DFT results

formula, system, functional, remark, log10 of an upper bound on the high-pressure rate constant in s⁻¹ (200 °C), log10 of an upper bound on the high-pressure rate constant in s⁻¹ (300 °C), log10 of an upper bound on the high-pressure rate constant in s⁻¹ (400 °C)
the gas-phase reaction [ScCl3]2 → 2 ScCl3, -, a collision-limit estimate on ωB97M(2)//PBE0-D3(BJ), not checked against measurements, -4.4, -0.4, 2.4
gas-phase reaction Hf(iPr)Cl3 → HfCl3 + iPr, -, a collision-limit estimate on r²SCAN-D4//PBE0-D3(BJ), not checked against measurements, -10.0, -5.0, -1.4
gas-phase reaction GaMe2(NMe2) → GaMe2 + NMe2, -, a collision-limit estimate on ωB97M-V//PBE0-D3(BJ), not checked against measurements, -17.0, -10.6, -6.1
gas-phase reaction Mg(acac)2 → Mg(acac) + acac, acac: acetylacetonato, a collision-limit estimate on r²SCAN-D4//PBE0-D3(BJ), not checked against measurements, -35.6, -25.7, -18.7